Computed values

crystal & space group & case & functional & result & experimental value \\
\hline
TiVCN & P3m1, #156 & - & PET-OMat-S (machine-learned potential) & Hill-averaged shear modulus G$_H$ 164.9 GPa; Young's modulus (Voigt–Reuss–Hill average) 412.2 GPa; elastic stiffness coefficient c$_{11}$ 508.6 GPa; elastic stiffness coefficient c$_{12}$ 151.2 GPa; elastic stiffness coefficient c$_{13}$ 108.5 GPa; elastic stiffness coefficient c$_{33}$ 737.1 GPa & - \\
CrNbO$_4$ & Cmmm, #65 & ferromagnetic (001) sheets with alternating magnetization & PBE & crystal density 5.254 g/cm3; average nearest-neighbor distance 1.992 Å & - \\
ordered NaI$_{0.5}$Br$_{0.5}$ & P4/mmm, #123 & - & r²SCAN & heat of formation -1.7 eV/atom & - \\
CuCl & P6$_3$mc, #186 & lattice parameters set to CuBr values & PBE & calculated smallest direct gap 0.313 eV & unstrained CuCl (F-43m): band gap 3.4 eV (direct) \\